DFT results

S4SnTl2Zn (#121) by r2SCAN+rVV10 → volume 24 Å³/atom